Compound	Case	Theory	Remark	Core-level Zn 2p binding-energy shift (relative to its element's mean in the defect-free film, mean over 5 sites where that is Zn) [eV]	Core-level Zn 2p binding-energy shift (relative to its element's mean in the defect-free film, lowest of 5 sites where that is Zn) [eV]	Core-level Zn 2p binding-energy shift (relative to its element's mean in the defect-free film, highest of 5 sites where that is Zn) [eV]	Scatter (1σ) of the core-level Zn 2p binding-energy shift (over 5 sites where that is Zn) [eV]
low-density a-InGaZnO<sub>4</sub> model with ρ = 5.24 g·cm⁻³	nearest metal to an H on metal at an O vacancy holding two H (charge 0)	HSE06 ΔSCF on r2SCAN geometries	not checked against measurements; a learned potential made the glass; most sites include a lasting rearrangement of the glass	0.03	-0.38	0.65	0.38